First-principles data

crystal; space group; theory; result
CuGaSi2; P-3m1; DFT (r2SCAN); "theoretical density 4.53 g/cm3; ΔE vs. competing phases 62 meV per atom; cohesive energy 4.01 eV/atom; D(E_F) 0.12 per eV per atom"
Y4Co5Ru; C2; DFT (r2SCAN); bulk elastic modulus 91 GPa